Calculated properties

La5Ga2(100) surface (C2/c, #15), slab thickness = 8.0 Å | r²SCAN+D3(BJ) | work function 2.57 eV
YAgSe2 (P212121), (001) surface, 6.8 Å film | DFT (r2SCAN) | surface energy 0.47 J/m²
HfZr3Nb, (010) thin film, thickness: approx. 14 Å, indexing: ordered cell, substitution: Ta for outermost Zr | MS-B86bl | density of states within about 0.2 eV of the Fermi level 1.257 states/eV per atom
NbMoPt14 (P4/mmm, #123), V_{Pt} (q = 0) defect (site 1 of 5), 32 atoms per supercell, pure elements as reference | DFT (PBEsol) | defect formation energy 1.14 eV
Sr2RhZn (R3m, #160) | DFT (r2SCAN) | energy of formation -0.38 eV per atom
Hf2S (P63/mmc), (10-11) surface, 11.2 Å film | PET-OMat-S (machine-learned potential) | surface energy 1.63 J/m²
In2Al4N5As (P3m1, #156) | DFT (r2SCAN) | lattice constant a 3.362 Å | lattice constant c 16.95 Å
ScZrGe(001) surface (P4/nmm, #129), slab thickness = 15.0 Å | rev-vdW-DF2 | density of states within about 0.2 eV of the Fermi level 0.718 states/eV per atom
KBiSeTe(11-20) surface (R3m, #160), slab thickness = 10.9 Å | hybrid DFT (HSE06) | mean distance to the nearest neighbour 2.931 Å | distance between the film's outermost nuclei 9.334 Å | shortest distance between two atoms 2.680 Å
SiSe2 (P21/c), Bi substituting for Si (site 1 of 2), 1 in 8 | rev-vdW-DF2 | calculated widest gap near the Fermi level 1.004 eV | calculated gap between filled and empty levels 0.000 eV [expt.: undoped SiSe2 (phase not stated): band gap = 2.4 eV]
Ga6AlSb7 (P1, #1) | DFT (PBEsol) | lattice constant a 4.331 Å | lattice constant b 9.651 Å | lattice constant c 10.59 Å
VMo2O8 (P-3m1, #164) | DFT (r2SCAN) | density of states within about 0.4 eV of the Fermi level 0.210 states/eV per atom | spin polarisation near the Fermi level 99.34 % | largest spin moment on one atom 0.906 μB
CoAlCl6, Ge_{Co} defect in a sheet, 1 out of 4 | DFT-LDA (remark: doubtful: it includes the strain energy of another functional's geometry) | substitution energy 2.66 eV
Sr3Cu2Ga7(100) surface (C2/m, #12), slab thickness = 9.1 Å | DFT (r2SCAN) | density of states within about 0.2 eV of the Fermi level 0.431 states/eV per atom
HgGaTeI (P3m1, #156), 2D form, 3L | mBEEF | mean electron mass 0.14 electron masses
Co3Si(100) surface (I4/mmm, #139), slab thickness = 5.3 Å | BLYP | work function 4.17 eV
LiTiIrSn (F-43m, #216) | DFT (r2SCAN) | calculated band gap 1.23 eV
Na2CdSiSe2S2 (C2, #5) | AM05 | mean electron mass 0.23 electron masses
Ag3SiTe4 (I-42m), Al substituting for Si, 1 in 5 | vdW-DF2 | density of states within about 0.4 eV of the Fermi level 0.518 states/eV per atom
TaTe4I (P-1, #2) | rev-vdW-DF2 | lattice constant a 6.706 Å | lattice constant b 7.866 Å | lattice constant c 8.535 Å | density 7.016 g/cm³ | mean distance to the nearest neighbour 2.911 Å | mean distance from I to its 2 nearest neighbours 3.196 Å
chalcopyrite CdSnAs2 (I-42d), Ag substituting for Sn, 1 in 8 | DFT (PBEsol) | substitution energy 1.90 eV
Sc2AgZn (P4/mmm), Ta substituting for Sc, 1 in 16 | DFT (r2SCAN) | lattice constant a 3.366 Å | lattice constant c 6.693 Å | mean distance from the doped site to its 14 nearest neighbours 3.069 Å | change in volume per atom -1.075 %
ZrNbV4 (F-43m) | rMS-RPBEl | density of states within about 0.4 eV of the Fermi level 1.564 states/eV per atom
Ba2PdSe (R-3m, #166) | mBEEF (remark: doubtful) | hole mass (harmonic mean over directions) 0.526 m_e
Sr2ZnSb2 (Cmc21), Ga substituting for Zn, 1 in 6 | DFT (PBEsol) | calculated widest gap near the Fermi level 0.235 eV | calculated gap between filled and empty levels 0.000 eV
2H-cadmium iodide, 2D form, 2L | LDA+SOC | ionization potential 6.06 eV
Sc2PdAu (P4/mmm), Lu substituting for Sc, 1 in 16 | r²SCAN+SOC (remark: doubtful: it includes the strain energy of another functional's geometry) | substitution energy -0.03 eV
Ga8P6AsSb (Amm2), neutral Ga vacancy (next to 3 P and 1 Sb), 32-atom cell | DFT (r2SCAN) | mean outward shift of the defect site's first shell of neighbours -0.271 Å | largest shift of a host atom 0.860 Å
BaAuGa(001) surface (P213, #198), slab thickness = 13.8 Å | HISS | work function 2.75 eV
Tl2Se5 (C2/m, #12) | hybrid DFT (HSE06) | lattice constant a 10.65 Å | lattice constant b 8.517 Å | lattice constant c 4.940 Å | density 6.573 g/cm³ | mean distance to the nearest neighbour 2.661 Å | β of the conventional cell 115.0 °
Hf4C2AsTe (P-6m2), N substituting for C, 1 in 8 | DFT (r2SCAN) | density of states within about 0.4 eV of the Fermi level 0.254 states/eV per atom
In2GeSiO7 (Cm, #8), Pb_{In} defect, 1 out of 6 | DFT-LDA (remark: doubtful: it includes the strain energy of another functional's geometry) | substitution energy 2.25 eV